Calculated properties

Within HSE06, a neutral F vacancy (site 2 of 3) in MgAuF5 (P-1) (28-atom cell) is found to have a calculated gap between filled and empty levels of 2.855 eV, a net spin moment of the cell of 1 μB and a largest spin moment on one atom of 0.509 μB.
Cs2CaZn2Se2S2 (C2/m, No. 12) was studied in HSE06, where its calculated band gap equals 3.0 eV.